First-principles data

rev-vdW-DF2 gives an ordered monolayer of the phosphonic acid C12H27O3P (R-PO(OH)2 → RPO3* + H2, R = dodecyl) on bare NiAl(110) surface (molecules packed at 3.46 per nm², 2 to a cell) (remark: this kind of calculation missed its lab check; the molecules pull a cation off the surface, and may etch it) a monolayer thickness d between the uppermost atoms of the uncoated substrate and of the molecules, neglecting H of 12.1 Å. rev-vdW-DF2 gives an ordered monolayer of the phosphonic acid C18H39O3P (R-PO(OH)2 → RPO3H* + H*, R = octadecyl, H* on a surface anion) on uncoated rutile-phase TiO2(110) (molecules packed at 5.23 per nm², 2 to a cell) (remark: this kind of calculation missed its lab check; sensitive to the slab's thickness; not every molecule is bonded to the surface; protons moved, so the layer isn't quite the equation's product) a monolayer thickness d between the uppermost atoms of the uncoated substrate and of the molecules, neglecting H of 23.6 Å.